Computed values

Q: What does r2SCAN+rVV10 give for PtSbTe (No. 31)?
A: The incompressibility is 105 GPa.

Q: What does r2SCAN+rVV10 give for the 119Sn Mössbauer effect in YSnTe3 (No. 12)?
A: The δIS (Sn, rel. to CaSnO3 or SnO2) is 3.34 mm/s, the nuclear quadrupole splitting of Sn is 1.15 mm/s, the main component Vzz of the EFG tensor at Sn is -13.9 ×10²¹ V/m² and the asymmetry parameter η of the Sn EFG tensor is 0.02.

Q: What does r2SCAN+rVV10 give for K2OsO2Br4 (No. 139)?
A: The main component Vzz of the EFG tensor at K is -0.21 ×10²¹ V/m², the asymmetry parameter η of the K EFG tensor is 0.00, the absolute value of eQV_zz/h at the potassium nucleus is 0.306 MHz, the max. NQR freq. (K) is 0.153 MHz, the main component Vzz of the EFG tensor at O is -9.47 ×10²¹ V/m² and the asymmetry parameter η of the O EFG tensor is 0.00.

Task: estimate the DFT-r2SCAN result for ErU2O2S3 (No. 139).
Answer: shortest U–O bond length 2.34 angstrom and shortest Er–S bond length 2.67 angstrom

Task: estimate the DFT-r2SCAN result for HfZrNiIr (F-43m).
Answer: lightness in the CIE L*a*b* color space 68, CIELAB red-green coordinate a* 7, CIE b* -2 and C*ab 7

Q: What does r2SCAN+rVV10 shifted to the HSE06 gap give for Ac2NI2Cl (Ibam)?
A: The photon energy at which the direct absorption coefficient reaches 1 μm⁻¹ is 4.39 eV, the calculated absorption threshold measured from the band-gap energy is 0.78 eV, the photon energy at which the direct absorption coefficient reaches 10 μm⁻¹ is 4.78 eV, the α at 589 nm (direct transitions only) is 0.00 per μm and the maximum theoretical PV efficiency for a 0.5-micrometer-thick absorber (direct absorption only) is 0.0 %.

Q: What does r2SCAN+U give for CoMn5(PO4)6 (No. 1)?
A: The 45 component of the elastic stiffness tensor in Voigt notation is -0.1 GPa, the 46 component of the elastic stiffness tensor in Voigt notation is 11.2 GPa and the 56 component of the elastic stiffness tensor in Voigt notation is -4.4 GPa.

Task: estimate the DFT-r2SCAN result for Zr3RhZn2 (P4/mmm).
Answer: λ_dip (reflectance) 400 nm and reflectivity at the dip 40 %

Task: estimate the DFT-r2SCAN result for NbPdCu4 (F-43m).
Answer: mean atomic volume 12.9 Å³/atom

Q: What does r2SCAN+U give for Ba2VF8 (No. 12)?
A: The Bader partial charge averaged over Ba sites is 1.75 e, the Bader partial charge averaged over V sites is 2.45 e and the Bader partial charge averaged over F sites is -0.74 e.

Task: estimate the DFT-r2SCAN result for Ho2SiO5 (No. 14).
Answer: splitting of the top two valence bands 0.00 eV

Task: estimate the r2SCAN+rVV10 result for HfSe5 (No. 63).
Answer: lightness in the CIE L*a*b* color space 74, CIELAB red-green coordinate a* 0.00, CIE b* 7 and C*ab 7

Q: What does DFT-r2SCAN give for Fe2BiO (No. 141)?
A: The Fe-projected spin moment magnitude from a calculation with spin-orbit coupling is 2.88 Bohr magnetons.

Task: estimate the r2SCAN+rVV10 result for C16H8F4N2S2 (No. 14).
Answer: splitting of the top two valence bands 0.00 eV

Q: What does DFT-r2SCAN give for CrSb2F (No. 139)?
A: The Fermi-level DOS projected onto Cr 3d orbitals (per eV per Cr atom) is 0.23, the Fermi-level DOS projected onto Sb 5s orbitals (per eV per Sb atom) is 0.020, the Fermi-level DOS projected onto Sb 5p orbitals (per eV per Sb atom) is 0.25 and the Fermi-level DOS projected onto F 2p orbitals (per eV per F atom) is 0.043.

Task: estimate the DFT-r2SCAN result for TiCuGa2 (P4/mmm).
Answer: shear modulus μ 75.2 GPa, Young's modulus (Y) 189 GPa, Poisson ratio 0.26, mass density 7.31 g/cm³, inverse volume compressibility 131 GPa and universal elastic anisotropy index 0.13